We ran r²SCAN on orthorhombic AcOsH5 (actinium osmium hydride) (Cmcm, No. 63) and found that its NN Os–H separation is 1.70 angstrom and its NN Ac–H separation is 2.51 angstrom.
We ran r²SCAN on orthorhombic La-Mg-Ag compound La3Mg2Ag (Cmmm, No. 65) and found that its Vzz(Mg) is -0.06 ×10²¹ V/m², its Mg-site field-gradient asymmetry parameter is 0.74, its magnitude of the Mg quadrupole coupling constant is 0.266 MHz, its highest ν_NQR(Mg) is 0.073 MHz, its Vzz(Ag) is -4.67 ×10²¹ V/m² and its Ag-site field-gradient asymmetry parameter is 0.09.
When orthorhombic Ba2AuSi3 (barium gold silicide) (Fmmm, No. 69) is calculated with r²SCAN, the ρ × λ (worst axis) is 151 ×10⁻¹⁶ Ω m².
When Pd9In2Sn (P4/mmm) is calculated with r²SCAN, the average Bader charge of Pd is -0.29 e, the average Bader charge of In is 0.85 e and the average Bader charge of Sn is 0.89 e.
We ran r²SCAN on Y3Ge4 (Cmcm) and found that its bare plasma frequency ωpl is 3.03 eV, its rms band velocity at the Fermi level is 5.37 ×10⁵ m/s, its product of resistivity and mean free path is 29.9 ×10⁻¹⁶ Ω m², its lowest free-carrier plasma energy is 2.59 eV, its plasma frequency along the direction where it is highest is 3.32 eV and its resistivity × MFP along the best axis is 25.3 ×10⁻¹⁶ Ω m².
When monoclinic K3VO4·7H2O (P2_1, No. 4) is calculated with r²SCAN, the NN O–H separation is 0.98 angstrom, the NN V–O separation is 1.70 angstrom and the NN K–O separation is 2.69 angstrom.
We ran r2SCAN+rVV10 shifted to the HSE06 gap on triclinic GeSbF5 (P1, No. 1) and found that its lowest photon energy with direct absorption coefficient α_dir ≥ 1 μm⁻¹ is 5.63 eV, its calculated optical absorption onset relative to Eg is 0.00 eV, its lowest photon energy with direct absorption coefficient α_dir ≥ 10 μm⁻¹ is 5.82 eV, its direct optical absorption coefficient α at λ = 589 nm is 0.00 per μm and its η_max of an ideal 0.5 μm thick solar cell (direct transitions only) is 0.0 %.
We ran r²SCAN on hexagonal Y3Rh9Sn3Si2 (yttrium rhodium tin silicide) (P-62m, No. 189) and found that its absorption cross section per particle volume (C_abs/V) for a small sphere immersed in water, 400 to 700 nm is 16 μm²/μm³ and its absorption cross section per particle volume (C_abs/V) for a small sphere immersed in water, 700 to 1350 nm is 4.5 μm²/μm³.
We ran r²SCAN on LiMg3Rh2 (P-3m1) and found that its spectral reflectance R(λ) at 450 nm is 51 %, its spectral reflectance R(λ) at 550 nm is 61 %, its spectral reflectance R(λ) at 633 nm is 65 % and its spectral reflectance R(λ) at 650 nm is 66 %.
We ran r²SCAN on TaCoNi14 (Amm2) and found that its N(EF) with SOC is 1.17 per eV per atom and its binding energy per atom relative to free atoms (SOC included) is 4.76 eV per atom.
We ran r²SCAN on tetragonal Zr-Ru-Al compound ZrRu3Al2 (P4/mmm, No. 123) (remark: metallic, and in good metals electrons carry most of the heat) and found that its bulk/shear modulus ratio is 2.15, its compressional wave velocity is 6.28 km/s, its S-wave velocity VS is 3.37 km/s, its vm is 3.76 km/s, its Debye temperature is 457 K and its minimum lattice thermal conductivity is 1.2 W/(m K).
When Ca3Pd4Zn4 (Immm) is calculated with r²SCAN, the 4d-projected electron count per Pd site in the occupied bands is 9.7, the occupied Pd 4d band center relative to the Fermi level is -3.02 eV, the 3d-projected electron count per Zn site in the occupied bands is 10 and the occupied Zn 3d band center relative to the Fermi level is -7.37 eV.
We ran r2SCAN+rVV10 on monoclinic K2MgU2Te6 (potassium magnesium uranium telluride) (C2/m, No. 12) and found that its average QTAIM atomic volume of K is 23.0 Å3, its average QTAIM atomic volume of Mg is 7.2 Å3, its average QTAIM atomic volume of U is 22.7 Å3 and its average QTAIM atomic volume of Te is 50.4 Å3.
We ran HSE on CaAlCl5 (C2/c) and found that its calculated VBM–CBM gap is 6.43 eV.
When orthorhombic LaRh2Si (lanthanum rhodium silicide) (Cmcm, No. 63) is calculated with r²SCAN, the unscreened intraband plasma energy is 3.23 eV, the minimum principal-axis bare plasma energy ħω_p,min is 2.40 eV, the lowest plasmon energy ħω_pl is 14.04 eV, the solar absorptance of an opaque sample is 45 %, the visible light transmission (VLT) through a 10 nm film is 23 % and the width of the energy range where the principal components of Re ε differ in sign is 0.00 eV.
When rhombohedral Na3CO3F (R-3c, No. 167) is calculated with r²SCAN, the calculated VBM–CBM gap is 5.14 eV.
When tetragonal Ni-Cu-Al compound NiCu5Al2 (P4/mmm, No. 123) is calculated with r²SCAN, the spectral reflectance R(λ) at 450 nm is 44 %, the spectral reflectance R(λ) at 550 nm is 66 %, the spectral reflectance R(λ) at 633 nm is 75 % and the spectral reflectance R(λ) at 650 nm is 75 %.
We ran r²SCAN on tetragonal Zr-Cu-Ga compound ZrCu2Ga2 (I4/mmm, No. 139) and found that its Vzz(Zr) is 4.65 ×10²¹ V/m², its Zr-site field-gradient asymmetry parameter is 0.00, its magnitude of the Zr quadrupole coupling constant is 19.8 MHz, its highest ν_NQR(Zr) is 5.94 MHz, its Vzz(Cu) is -0.08 ×10²¹ V/m² and its Cu-site field-gradient asymmetry parameter is 0.00.
When Na3Cr3TiSe8 (R-3m) is calculated with r²SCAN, the Cr atomic magnetic moment μ(Cr) is 2.92 μ_B and the Ti atomic magnetic moment μ(Ti) is 0.08 μ_B.
We ran r2SCAN+rVV10 on trigonal ScCsGeCl6 (P312, No. 149) and found that its energy above the ground-state hull is 55 meV per atom, its E_coh is 3.84 eV per atom and its crystal density is 2.59 g/cc.
When Li4O(CO3) (Cm) is calculated with HSE, the calculated minimum direct band gap is 6.19 eV and the calculated fundamental gap including spin–orbit effects is 6.19 eV.
When monoclinic K2Mg3H8 (potassium magnesium hydride) (C2/m, No. 12) is calculated with HSE, the calculated minimum direct band gap is 4.75 eV and the calculated fundamental gap including spin–orbit effects is 4.41 eV.
We ran r2SCAN shifted to the HSE06 gap on K4MgW3O12 (P-1) and found that its refractive index extrapolated to infinite wavelength is 1.72, its electronic dielectric constant is 2.95, its real refractive index (589 nm) is 1.74, its double refraction at long wavelengths is 0.011, its optical birefringence at 589 nm is 0.012 and its Abbe no. is 41.
We ran r²SCAN on rhombohedral Ta3C2 (tantalum carbide) (R-3c, No. 167) and found that its 5d-projected electron count per Ta site in the occupied bands is 3.8, its occupied Ta 5d band center relative to the Fermi level is -3.61 eV, its 2p-projected electron count per C site in the occupied bands is 3.3 and its occupied C 2p band center relative to the Fermi level is -4.86 eV.